Computed values

| formula | symmetry | system | method | remark | ω_max(Γ) [1/cm] |
|---|---|---|---|---|---|
| AuCu₂VSe₄ | No. 111 | - | HISS+SOC | without LO-TO splitting | 353 |
| AgHg₂InS₄ | No. 121 | +3% uniaxial deformation along [001] | PET-MAD-S 1.6 (machine-learned potential) | without LO-TO splitting | 297 |